| compound | space group | case | functional | result |
|---|---|---|---|---|
| tetragonal ordered Cd₀.₅Hg₀.₅Se | P4̄m2 | under 2 GPa pressure | LDA | volume strain εV -3.144 % |
| orthorhombic ordered Hf₀.₂₅Zr₀.₂₅Ti₀.₅O₂ | C222 | - | PBEsol | atomic volume 12.6 Å^3/atom |
| orthorhombic ordered Hf₀.₄Zr₀.₂Ti₀.₄N | Imm2 | - | r²SCAN | calculated bandgap 0.00 eV |
| cubic ordered Ga₀.₂₅Sc₀.₇₅N | P4̄3m | - | PBEsol | B0 153 GPa |